Simulation summary

## Co1 Ge1 Ni1 Si1 in P2₁, #4, (100) surface plane, slab thickness = 9.0 Å
PW91 results
near-Fermi-level density of states (DOS, window half-width ≈ 0.2 eV): 0.532 states/eV per atom

## Ge1 Sb1 Zr1 in P4/nmm, #129, (100) surface plane, slab thickness = 5.7 Å
PBE results
work function Φ: 4.08 eV

## cadmium magnesium zinc selenide (Cd₂MgZnSe₄) in Pm, #6
PBEsol results
remark: doubtful
direction-averaged optical dielectric constant: 6.755
zero-frequency electronic refractive index (directional average): 2.599

## Ba2 Ca1 O12 Sr1 Ti4 in I4/mmm, #139
MACE-MPA-0 (machine-learned potential) results
remark: doubtful: the cell and its end members may not have kept one structure
mixing enthalpy with respect to P4/mmm BaSrTi₂O₆ and P4/mmm BaCaTi₂O₆: -0.076 meV/atom

## W₃Mo₂ intermetallic in Fmmm, #69, (010) surface plane, slab thickness = 6.7 Å
PBEsol results
average distance from each atom to its closest neighbor: 2.663 Å
film thickness measured between the outermost atomic centers: 4.316 Å
shortest nearest-neighbor distance: 2.655 Å

## silver iodide (AgI) in I4̄m2, #119, Se_I, biaxial ε_∥ = +3% on (001), doping level 1/16
PBE results
remark: doubtful
net μ_spin per cell: 0.259 μB
largest atomic spin magnetic moment: 0.044 μB

## Cd6 S1 Se1 Te4 in Cm, #8
PBE results
remark: doubtful: the gap is so narrow that the bands may be inverted
electron effective mass m*: 0.05 mₑ

## gallium aluminum arsenide (Ga₂AlAs₃) in Cm, #8, neutral V_Al, 30-atom supercell, referenced to the pure elements
PBE results
remark: doubtful: it includes the strain energy of another functional's geometry
E_f: 3.22 eV

## ZnAl2P2I2 in Fmm2
PBE+D3(BJ) results
a-axis lattice constant: 7.684 Å
b lattice parameter: 8.082 Å
c lattice constant: 11.98 Å
crystal density: 3.883 g/cc
average distance from each atom to its closest neighbor: 2.416 Å
average layer-to-layer distance: 5.992 Å

## tin silicide (SnSi₃) in P4̄m2, #115, In_Sn, dopant: In, 25%
LDA results
a-axis lattice constant: 3.963 Å
c lattice constant: 5.785 Å
average distance from the dopant site to its 4 nearest neighbors: 2.526 Å
volume change per atom: -0.196 %

## MgGeN2 in P3m1, (11-20) surface, 6.4 Å film
MACE-MPA-0 (machine-learned potential) results
γ_surf: 1.30 J/m2

## As1 Ga2 N1, (112̄0) thin film, roughly 7 angstroms thick, using the ordered phase's crystallographic axes, outermost arsenic atoms replaced by antimony
LDA results
ionization potential (IP): 4.92 eV

## Cd3ZnS4 in P-43m, neutral Cd interstitial, 32-atom cell, from the pure elements
r2SCAN results
E_f: 2.77 eV

## Ga2CS in R3m, (11-20) surface, 5.3 Å film
PBE results
electron affinity (EA): 4.42 eV

## PtS2 in P-3m1, sheet, 1 layer
PBE+D3(BJ) results
cleavage energy E_cl: 0.58 J/m2

## InGa3SbP3 in R3m
r2SCAN results
electron effective mass m*: 0.10 mₑ